| Compound | System | Functional | Remark | Result |
|---|---|---|---|---|
| a free-standing (110) film of 8 cation layers cut from polar orthorhombic (Pmn21) HfO2 | indexed on a 3.4 × 5.1 × 3.8 Å cell, bare | one-shot HSE06 on r²SCAN+rVV10 orbitals and geometries | not checked against measurements | γ_surf (mean of both faces) 1.29 J m⁻²; energy difference E − Em (m: bulk monoclinic P21/c phase) 370.5 meV per cation; total energy of the corresponding bulk phase relative to the bulk m-phase (P21/c) 136.2 meV per cation |
| slab model of the orthorhombic Pca21 Hf0.5Zr0.5O2 (011) surface (free-standing, 6 cation layers) | c-axis polarization, plane-by-plane Hf/Zr alternation, 1×2 surface supercell, 1 extra O²⁻ on the positive surface and as many missing from the negative surface per 75 Å² | PBEsol on r²SCAN+rVV10 geometries | not checked against measurements | γ_surf (mean of both faces) 1.52 J m⁻²; energy difference E − Em (m: bulk monoclinic P21/c phase) 646.4 meV per cation; total energy of the corresponding bulk phase relative to the bulk m-phase (P21/c) 55.2 meV per cation; reaction energy per pair of charges placed on the surfaces, relative to the clean slab (negative if favourable) -2.195 eV; E_vac(P+ face) − E_vac(P− face) 0.26 eV |
| a free-standing (111) film of 5 cation layers cut from monoclinic (P21/c) ZrO2 | with 1 × (O replaced by 2 F) on each face per 49 Å² cell | one-shot HSE06 on r²SCAN+rVV10 orbitals and geometries | not checked against measurements | γ_surf (mean of both faces, relative to the crystal and free HF and H2O at 0 K) 0.54 J m⁻²; excess energy over the bulk monoclinic (P21/c) polymorph and free HF and H2O molecules at 0 K 166.7 meV per cation; surface reaction energy for HF on the bare film, per O swapped for 2 F with H2O eliminated (negative if downhill) -2.164 eV; change in ionization potential relative to the bare film (from the bulk VBM, averaged over both surfaces) 0.72 eV |